DFT results

Compound; Symmetry; Method; Density of states N(E) averaged over approximately EF ± 0.2 eV [states/eV per atom]; Arithmetic mean of the Voigt and Reuss shear moduli [GPa]; Young's modulus (Voigt–Reuss–Hill average) [GPa]; Elastic tensor component C11 [GPa]; Elastic tensor component C12 [GPa]; Elastic tensor component C13 [GPa]
Mg3Pt2In2; R-3m; PBEsol; 0.289; 27.19; 74.50; 163.7; 127.8; 38.65